Simulation summary

crystal, system, functional, remark, lower bound on log10 of the uptake rate on chlorine-terminated silicon relative to SiO₂ at 250 °C, lower bound on log10 of the uptake rate on chlorine-terminated silicon relative to SiO₂ at 350 °C, upper limit at 250 °C of log10(uptake rate on Cl-terminated Si / uptake rate on SiO₂), upper limit at 350 °C of log10(uptake rate on Cl-terminated Si / uptake rate on SiO₂)
"Si(100)-(2×1), with one Cl on each dimer atom versus amorphous SiO2 with 4.1 OH per nm²", "initial uptake of tricarbonyl(trimethylenemethane)ruthenium with no inhibitor, precursor at 10 Pa", transition-state theory on HSE06-D3(BJ)//r2SCAN+rVV10 (no better than guessing on published processes), "r2SCAN+rVV10 missed its lab check on sticking probabilities; first steps on ideal surfaces, not a film's selectivity; one patch of a glass that a learned potential made; the limits are for a further step that takes 1 s or no time; the reference surface relaxed to a lower form; the slab has a lower form; this approach missed its lab check on selectivity", -12.0, -9.6, -9.8, -5.7